Computed values

Q: What does HSE06 give for an N vacancy near the interface of SiO2 on Si3N4 (1.1 Å into the amorphous SiO2 from interface 1, at a site bonded to 3 Si) (remark: one site in one model; shallow levels aren't counted; the defect moves or rebonds away from this site; probably a metastable form)?
A: The equilibrium charge state for E<sub>F</sub> = E<sub>VBM</sub> of a-Si<sub>3</sub>N<sub>4</sub> is 1 e and the stable charge q with the Fermi energy at the amorphous Si<sub>3</sub>N<sub>4</sub> conduction-band edge is -1 e.